DFT results

## hydroxyl-covered (0001) face of alpha-Al2O3 bearing 15.3 bridged OH groups per square nanometre, surface Al atom (bonded to 5 O; 1.4 Å below the adsorbate-free surface's top heavy atom; one of 2 alike) beside reacted MoCl5 (turned into Cl5HMoO (with OH from the slab, with no bond to the surface)), at a coverage of 0.73/nm²
HSE06 ΔSCF on r2SCAN+rVV10 geometries results
remark: its lab check passed, but had no case like this; other products may be lower
core-level Al 2p3/2 binding-energy shift (relative to the substrate's own line): 0.45 eV

## AlN(0001) with 3/4 ML of F (1 ML = one per top-layer Al atom), surface Al atom (bonded to 3 N, and to Br of the adsorbate; 1.7 Å below the adsorbate-free surface's top heavy atom) beside reacted HBr (split into Br (on Al) and H (on F)), at a coverage of 1.00/nm²
r2SCAN ΔSCF on r2SCAN+rVV10 geometries results
remark: its lab check passed, but had no case like this; the slab has an unscreened polarization field; the slab's own field lowers the top's lines by roughly 0.55 eV against the substrate's; other products may be lower
core-level Al 2p3/2 binding-energy shift (relative to the substrate's own line): 0.26 eV
initial-state part of the Al 2p3/2 shift (relative to the substrate's own line): 0.20 eV